Calculated properties

Within HSE06 ΔSCF on r2SCAN+rVV10 geometries, an O atom (bonded to C and Ti, and to Hf of the surface; one of 3 alike) of intact adsorbed Ti(OMe)4 on a-HfO2 (6.7 OH/nm²) (coverage 0.84 per nm²) (remark: not checked against measurements; one small patch, and a learned potential made the glass; a bond of the surface opens) is found to have a core-level O 1s binding-energy shift (relative to O bonded to C and Ti in gaseous Ti(OMe)4) of -0.86 eV.

Within HSE06 ΔSCF on r2SCAN geometries, an O atom (neighbours Ga at 1.87 Å (which has 4 O), In at 2.18 Å (5 O), In at 2.26 Å (3 O), In at 2.34 Å (6 O); 2.45 Å from the defect) at an O vacancy (charge 0; the missing O was bonded to 2 In and 1 Ga; nearest metals In at 1.4 Å, Ga at 1.8 Å, In at 2.9 Å, In at 3.3 Å and Zn at 3.5 Å) in amorphous phase of In-Ga-Zn-O with 3:1:1 cation stoichiometry (remark: not checked against measurements; a learned potential made the glass; includes a lasting rearrangement of the glass) is found to have an O 1s binding energy relative to the average for oxygen in the defect-free film of 0.65 eV.

Within r2SCAN ΔSCF on r2SCAN+rVV10 geometries, an O atom (in C3H7AlO; bonded to C and Al, and to Ga of the surface) of the adsorbed product of the step O-H* + O-AlMe(OiPr)* → (O)2Al(OiPr)* + CH4 (earlier: AlMe2(OiPr) monomer binds at O-H and loses Me as CH4) on a-InGaZnO4 (6.9 OH/nm²) (coverage 0.86 per nm²) (remark: not checked against measurements; one small patch, and a learned potential made the glass; the surface is metastable, as it has a lower form; the product may have lower forms) is found to have an O 1s core-level shift (CLS) referenced to the O with bonded neighbors C and Al in the free Me2Al(OiPr) molecule of 0.16 eV, an initial-state part of the O 1s shift (relative to O bonded to C and Al in gaseous AlMe2(OiPr)) of 1.36 eV and a final-state (screening) part of the O 1s shift (relative to O bonded to C and Al in gaseous AlMe2(OiPr)) of -1.20 eV.

Within r2SCAN ΔSCF, an O atom (bonded to 1 Al at 1.77 Å and 3 Mo at 2.08 to 2.22 Å; 3.2 Å from the defect's centre; 1.3 Å outside the electrode's outer plane) at C on O's site (0.9 Å outside the electrode's outer plane) in a stack of amorphous Al2O3 between Mo(110) electrodes with 6.2 more O per nm² (remark: atoms' shifts narrowly missed their lab check; one small model of the interface; the stack has a lower, rebuilt form; includes a wider rearrangement of the stack; atoms move off their sites; the shift's zero is unsure by a few tenths of an eV) is found to have an O 1s BE shift (reference: mean peak position in defect-free amorphous Al2O3, 3–5.5 Å from the metal) of -0.78 eV.

Within LAK ΔSCF on r2SCAN geometries, an O atom (neighbours Zn at 1.99 Å (which has 4 O), In at 2.10 Å (6 O), In at 2.11 Å (6 O), In at 2.21 Å (4 O); 2.76 Å from the defect) at an O vacancy holding one H (charge -1; as H on metal; the missing O was bonded to 4 In; nearest metals In at 2.0 Å, In at 2.0 Å, In at 2.5 Å, In at 2.5 Å and Zn at 3.4 Å) in amorphous In-Ga-Zn oxide (In:Ga:Zn = 10:1:1) (remark: not checked against measurements; a learned potential made the glass; it may ionize in a larger cell; metals trap two of the electrons, and in HSE06 such forms are almost never as stable as charge +1; without the cell's charged background, about 0.2 eV higher per unit of positive charge) is found to have an O 1s binding energy relative to the average for oxygen in the defect-free film of -0.10 eV.

A surface O atom (bonded to H and 2 La, and to Al of the adsorbate; 0.2 Å above the adsorbate-free surface's top heavy atom) beside the adsorbed product of the step O-AlMeCl* + H2O → O-AlCl(OH)* + CH4 (earlier: AlMe2Cl monomer binds at O-H and loses Me as CH4) on (0001)-oriented hexagonal La2O3 with a hydroxylated surface carrying 10.0 OH sites per nm² (coverage 0.83 per nm²) was studied in r2SCAN ΔSCF on r2SCAN+rVV10 geometries (remark: its lab check passed, but had no case like this; one of several forms of this termination; the surface is metastable, as it has a lower form; the substrate's O line converged slowly; the product may have lower forms; a little less sure, as it converged slowly), where its O 1s BE shift from the substrate signal equals 3.66 eV and its final-state term of ΔE_B(O 1s) relative to the substrate peak equals 1.74 eV.

An O atom (of a hydroxyl; neighbours Ga at 1.96 Å (which has 5 O), In at 2.13 Å (6 O); H at 0.989 Å; 0.99 Å from the defect) at interstitial H (charge +1; as a hydroxyl; nearest metals Ga at 2.5 Å, Ga at 2.6 Å, In at 2.7 Å, Ga at 3.2 Å and Ga at 3.4 Å) in amorphous InGaO_x (In/Ga = 1/5) was studied in r2SCAN ΔSCF (remark: a learned potential made the glass; includes a lasting rearrangement of the glass; without the cell's charged background, about 0.2 eV higher per unit of positive charge), where its O 1s binding energy relative to the average for oxygen in the defect-free film equals 0.51 eV.

An O atom (in C4H10AlO3; bonded to O and C; accepting an H bond from O) of the adsorbed product of the step O-AlEt2* + O3 → O-AlEt(CH2CH2-OOOH)* (earlier: AlEt3 monomer binds at O-H and loses Et as C2H6) on low-cristobalite SiO2 (101) facet terminated by single silanols at 4.9/nm² (coverage 0.61 per nm²) was studied in PBEsol ΔSCF on r2SCAN+rVV10 geometries (remark: not checked against measurements; the product may have lower forms; less sure, as electrons probably drifted into a level that the hole pulls down), where its O 1s core-electron binding energy shift (ΔCEBE) relative to O bound to O in an isolated O3 molecule equals -2.92 eV.

Within HSE06 ΔSCF, an O atom (bonded to 2 Si at 1.62 to 1.65 Å with an angle of 137°; 3.8 Å from the defect's centre; 0.5 Å into the amorphous SiO2 from the interface) at a Si dangling bond (backed by three Si, a centre of the Pb family) (charge +1; 1.5 Å into the Si from the interface) in a stack of SiO2 on (111) silicon (remark: atoms' shifts narrowly missed their lab check; one small model of the interface) is found to have an O 1s binding energy shift relative to the average inside the defect-free amorphous SiO2 of -0.71 eV.

An O atom (bonded to 2 Si at 1.59 to 1.61 Å with an angle of 137°; 3.7 Å from the defect's centre; 3.1 Å into the amorphous SiO2 from the interface at the Si face (0001) of 4H-SiC) at a Si dangling bond (backed by three C) with added F (charge 0; at the interface at the Si face (0001) of 4H-SiC) in a stack of 4H-SiC substrate with its polar faces covered by nitrided SiO2 was studied in PBEsol ΔSCF on HSE06 geometries (remark: atoms' shifts narrowly missed their lab check; one small model of the interface), where its O 1s chemical shift relative to the same atom in the absence of the defect equals -0.05 eV, its initial-state contribution to the O 1s core-level shift relative to the same atom without the defect equals -0.07 eV and its core-hole screening contribution to the O 1s shift with respect to the same atom in the absence of the defect equals 0.02 eV.

An O atom (bonded to 4 In at 2.16 to 2.27 Å; 2.8 Å from the defect's centre; 4.8 Å into the amorphous In2O3 from the interface) at an O vacancy with added 2 F (charge 0; 5.5 Å into the amorphous In2O3 from the interface) in a stack of amorphous HfO2 film on amorphous In2O3 was studied in PBEsol ΔSCF on HSE06 geometries (remark: atoms' shifts narrowly missed their lab check; one small model of the interface; includes a wider rearrangement of the stack), where its O 1s chemical shift relative to the same atom in the absence of the defect equals 0.21 eV, its initial-state contribution to the O 1s core-level shift relative to the same atom without the defect equals 0.22 eV and its core-hole screening contribution to the O 1s shift with respect to the same atom in the absence of the defect equals -0.01 eV.

Within HSE06 ΔSCF on r2SCAN geometries, a complex of a silicon-on-hafnium antisite defect and a silicon-on-hafnium antisite defect in zircon-type HfSiO4 (charge -2, atom: O with 1 Si at 1.58 Å and 1 Hf at 2.06 Å, 2.2 Å from the defect) (remark: such values missed their lab check) is found to have an O 1s binding energy shift with respect to the pristine bulk of -1.97 eV.

An O atom (bonded to 2 Ge at 1.74 to 1.76 Å with an angle of 128°; 4.2 Å from the defect's centre; at the interface) at a Ge dangling bond (backed by three Ge) (charge 0; spin moment 1 μB; 1.4 Å into the Ge from the interface) in a stack of GeO2 on (001) germanium was studied in HSE06 ΔSCF (remark: atoms' shifts narrowly missed their lab check; one small model of the interface; the mean of any spin-split line), where its O 1s chemical shift relative to the same atom in the absence of the defect equals 0.00 eV.

An O atom (neighbours Ga at 1.84 Å (which has 4 O), In at 2.02 Å (4 O), In at 2.25 Å (4 O); 3.62 Å from the defect) at an O vacancy holding one H (charge -1; as H on metal; the missing O was bonded to 1 In and 2 Ga; nearest metals Ga at 1.6 Å, In at 1.7 Å, Ga at 2.1 Å, Ga at 3.2 Å and Ga at 3.8 Å) in amorphous InGaO_x (In/Ga = 1/2) was studied in HSE06 ΔSCF on r2SCAN geometries (remark: not checked against measurements; a learned potential made the glass; metals trap two of the electrons, and in HSE06 such forms are almost never as stable as charge +1; without the cell's charged background, about 0.2 eV higher per unit of positive charge), where its O 1s binding energy relative to the average for oxygen in the defect-free film equals -0.17 eV.

An O atom (bonded to 1 Si at 1.59 Å and 1 Ti at 1.88 Å with an angle of 148°; 3.2 Å from the defect's centre; 2.1 Å into the amorphous SiO2 from the electrode's outer plane) at O on N's site (in the electrode's outer plane) in a stack of amorphous SiO2 between TiN(001) electrodes with 1.7 more O per nm² was studied in LAK ΔSCF on r2SCAN geometries (remark: atoms' shifts narrowly missed their lab check; one small model of the interface; the shift's zero is unsure by a few tenths of an eV), where its O 1s BE shift (reference: mean peak position in defect-free amorphous SiO2, 3–5.5 Å from the metal) equals -1.83 eV.

Within r2SCAN ΔSCF on HSE06 geometries, an added O atom (bonded to 2 Al at 1.75 to 1.85 Å and 1 In at 2.16 Å; 1.8 Å into the amorphous Al2O3 from the interface) at interstitial O (charge -2; 1.8 Å into the amorphous Al2O3 from the interface) in a stack of amorphous Al2O3 on amorphous InGaZnO4 (remark: atoms' shifts narrowly missed their lab check; one small model of the interface; includes a wider rearrangement of the stack; atoms move off their sites) is found to have an O 1s binding energy shift relative to the average inside the defect-free amorphous Al2O3 of -1.02 eV.